Computed values

According to PET-OMat-S (machine-learned potential), monoclinic In5AlGa2Te8 (C2) (remark: doubtful: the cell and its end members may not have kept one structure) has a mixing energy relative to In5Ga3Te8 and In5Al3Te8 in the C2 structure of 34.18 meV atom⁻¹.